We ran DFT (LDA) on half-Heusler ErNiSb [F-43m] and found that its magnetic moment is 0.93 μ_B/atom.

When CuPt-ordered InGaP2 is calculated with DFT-PBE, the calculated Eg (direct) is 0.465 eV. When it is measured, the band gap is 1.85 eV (CuPt-ordered, 298 K, ordered alloy, smallest gap observed).

We ran DFT (r2SCAN) on Ca2TiCrO6 [P4/mmm] (at 12 GPa) and found that its calculated Eg is 0.00 eV.

We ran DFT-PBEsol on Ru3Mo5 [C2/m] and found that its electronic density of states near the Fermi level (within about 0.2 eV) is 1.008 states/eV per atom.